Computed values

PET-OMAD-S (machine-learned potential) predicts that alpha-germanium monotelluride (-1.2% biaxial strain parallel to (0001)) has an energy relative to the unstrained cell of 1.699 meV/atom and a mean in-plane stress, positive in tension of -0.890 GPa.
GGA-PBEsol gives AlBN2 in P3m1 (+2.4% biaxial strain in the (10-10) plane, other dimensions held) an energy relative to the unstrained cell of 18.02 meV/atom and a mean in-plane stress, positive in tension of 14.02 GPa.
PET-OMat-S (machine-learned potential) predicts that rock-salt strontia (-2% biaxial strain parallel to (001)) has an energy relative to the unstrained cell of 8.574 meV/atom and a mean in-plane stress, positive in tension of -4.106 GPa.
PBE+D3(BJ) gives ordered ZnS0.5Te0.5 in R3m (+2.25% biaxial (0001) strain at constant perpendicular cell length) an energy relative to the unstrained cell of 8.798 meV/atom and a mean in-plane stress, positive in tension of 2.835 GPa.
GGA-PBE gives ordered Sn0.25Si0.75 in P-4m2 (+1.5% biaxial strain parallel to (001)) an energy relative to the unstrained cell of 4.034 meV/atom and a mean in-plane stress, positive in tension of 1.818 GPa.
AM05 gives YSeH in P-6m2 (uniaxial strain ∥ [11-20]: +2.4%) an energy relative to the unstrained cell of 4.550 meV/atom and a uniaxial stress, positive in tension of 3.681 GPa.
MACE-MPA-0 (machine-learned potential) gives cristobalite-type boron arsenate (+1.5% biaxial strain parallel to (001)) an energy relative to the unstrained cell of 1.055 meV/atom and a mean in-plane stress, positive in tension of 0.906 GPa.
GGA-PBE predicts that vacancy-ordered double perovskite cesium titanium(IV) chloride (+0.8% biaxial strain parallel to (001)) has an energy relative to the unstrained cell of 0.179 meV/atom and a mean in-plane stress, positive in tension of 0.103 GPa.
GFN1-xTB (tight binding) gives bcc wolfram (-2% biaxial strain parallel to (001)) an energy relative to the unstrained cell of 18.39 meV/atom and a mean in-plane stress, positive in tension of -8.673 GPa.
GFN1-xTB (tight binding) gives zinc-blende boron monophosphide (uniaxial strain ∥ [111]: +1%) an energy relative to the unstrained cell of 1.325 meV/atom and a uniaxial stress, positive in tension of 3.521 GPa.
GGA-PBE gives AlBNP in P3m1 (uniaxial strain ∥ [1-100]: -1.5%) an energy relative to the unstrained cell of 2.851 meV/atom and a uniaxial stress, positive in tension of -5.149 GPa.
PET-MAD-S 1.6 (machine-learned potential) gives fluorite-type lanthanum dihydride (-1% biaxial strain parallel to (001)) an energy relative to the unstrained cell of 0.933 meV/atom and a mean in-plane stress, positive in tension of -0.938 GPa.
BLYP gives ordered Si0.5Ge0.5 in P-6m2 (-3.6% biaxial (10-10) strain at constant perpendicular cell length) an energy relative to the unstrained cell of 33.20 meV/atom and a mean in-plane stress, positive in tension of -6.833 GPa.
GFN1-xTB (tight binding) gives B3 aluminium arsenide (uniaxial strain ∥ [111]: -1%) an energy relative to the unstrained cell of 0.644 meV/atom and a uniaxial stress, positive in tension of -0.959 GPa.
RPBE gives cubic BaF2 in Fm-3m (-1% biaxial strain in the (111) plane) an energy relative to the unstrained cell of 1.072 meV/atom and a mean in-plane stress, positive in tension of -0.837 GPa.
GGA-PBEsol gives FeAs2 (iron diarsenide) in Pnnm (uniaxial strain ∥ [100]: +1.5%) an energy relative to the unstrained cell of 2.838 meV/atom and a uniaxial stress, positive in tension of 4.170 GPa.